Simulation summary

At the PBEsol level, randomly placed Cu atoms on Si sites in nickel disilicide (NiSi2) [Fm-3m] (concentration 4% on the silicon sublattice, 2.9 per 100 sites overall) shows a shortest distance from Cu to the nearest Cu of 2.66 Å, a shortest distance from Cu to the nearest Ni of 2.44 Å, a shortest distance from Cu to the nearest Si of 2.51 Å, a shortest distance from Ni to the nearest Ni of 3.59 Å, a shortest distance from Ni to the nearest Si of 2.23 Å and a shortest distance from Si to the nearest Si of 2.61 Å.
At the PBEsol level, randomly placed Cu atoms on Ir sites in iridium (Ir) [Fm-3m] (5.8 defects per 100 lattice sites) shows a shortest distance from Cu to the nearest Cu of 2.61 Å, a shortest distance from Cu to the nearest Ir of 2.67 Å and a shortest distance from Ir to the nearest Ir of 2.66 Å.